- GaN (gallium nitride), Ir interstitial (Ir_i), charge +2, spin 1/2, about Cs symmetry, nucleus: N with 1 Ir at 1.74 Å and 2 Ga at 1.90 to 2.12 Å, 1.74 Å from the atom with the most spin: HSE06 (remark: this charge is never the stable one) ¹⁴N A-tensor eigenvalue of smallest magnitude -5.49 MHz, intermediate-magnitude principal value of the ¹⁴N hyperfine tensor -5.71 MHz, A(¹⁴N) principal value (largest in magnitude) 44.5 MHz, core spin-polarisation contribution to the ¹⁴N Fermi contact term -17.0 MHz
- Co [P63/mmc], B atoms randomly occupying interstitial sites, 6.2 per 100 lattice sites, begun with parallel moments: PBEsol (remark: many defects may have changed form on relaxing; not fully relaxed) typical d_NN(B–B) 2.56 Å, typical nearest-neighbor distance from B to Co 1.89 Å, typical d_NN(Co–Co) 2.37 Å
- adsorbate-free Rh (111) facet, surface Rh atom (bonded to 9 Rh, and to C of the adsorbate; 0.1 Å above the adsorbate-free surface's top heavy atom; one of 2 alike) beside the adsorbed product of the step Cu(acac)2 → Cu(acac)* + acac*, coverage 1.01 per nm²: r2SCAN on r2SCAN+rVV10 geometries (remark: the product may have lower forms) atoms-in-molecules (AIM) charge on Rh in the ground state 0.08 e, Bader charge of Rh with the core hole (hole charge included) -0.05 e, spread of the Rh 3d5/2 initial-state shifts across like atoms (highest minus lowest) 0.13 eV
- gallium zinc oxide (amorphous, 5 Ga per 1 Zn), Ga atom (bonded to 4 O; 3.30 Å from the defect) at interstitial H (charge -1; as a hydroxyl; nearest metals Zn at 2.3 Å, Ga at 2.3 Å, Ga at 2.4 Å, Ga at 2.7 Å and Ga at 3.0 Å): HSE06 on r2SCAN geometries (remark: such values missed their lab check; a learned potential made the glass; metals trap two of the electrons; includes a lasting rearrangement of the glass; the sign means little, as η is near 1) ⁷¹Ga C_Q -20.5 MHz
- amorphous mixed oxide of indium, gallium and zinc in the atomic proportions 3:1:2, O atom (bonded to 3 In and 1 Ga; 3.87 Å from the defect) at an O vacancy (charge +2; the missing O was bonded to 2 In, 1 Ga and 1 Zn; nearest metals In at 2.0 Å, Ga at 2.1 Å, In at 2.6 Å, Zn at 2.8 Å and Zn at 3.2 Å): r²SCAN (remark: not checked against measurements; a learned potential made the glass; includes a lasting rearrangement of the glass; without the cell's charged background, about 0.2 eV higher per unit of positive charge; with the core hole its sign may differ) initial-state O 1s core-level binding energy shift relative to the O average in the defect-free film -0.01 eV, initial-state contribution to the O 1s binding energy shift, referenced to the same atom with no defect present 0.38 eV
- B diffusion along the Σ5 (001) twist grain boundary in bcc W: PBEsol (remark: the same calculation in r2SCAN missed its lab check) diffusion activation energy along [310], including any defect formation 2.11 eV, diffusion activation energy along [-130], including any defect formation 2.10 eV, activation energy in the easiest direction minus the bulk value 0.50 eV, activation energy in the easiest direction minus the bulk value, plus the segregation energy -3.82 eV
- alpha-Al2O3, complex of O-site F and O-site Cl (FO–ClO), charge +1, spin 1/2, about C1 symmetry, nucleus: O with 4 Al at 1.83 to 2.04 Å, 2.04 Å from the atom with the most spin: HSE06 (remark: this charge is never the stable one) principal component of A(¹⁷O) with the smallest absolute value -120 MHz, ¹⁷O A-tensor eigenvalue of intermediate magnitude -120 MHz, ¹⁷O HFC principal value A_ii (greatest in magnitude) -152 MHz, core-polarisation term of the isotropic ¹⁷O HFCC 6.48 MHz
- InP (indium phosphide) [F-43m], In vacancy at the P-type core of the pure-edge Lomer dislocation, Burgers vector 1/2⟨110⟩, line along ⟨110⟩, glide plane (001), core structure: 5/7 ring, one defect per 16.7 Å of line: r²SCAN (remark: this method missed its lab check in Si; includes the potential of a charged line, which depends on the cell; the crystal between the cell's cores is strongly sheared; a neighbour fills the vacancy at the core or in the bulk) segregation energy to the dislocation with E_F at VBM + 0.37 eV, sign chosen so that positive means attraction 2.23 eV, segregation energy to the dislocation with E_F at VBM + 0.61 eV, sign chosen so that positive means attraction 2.23 eV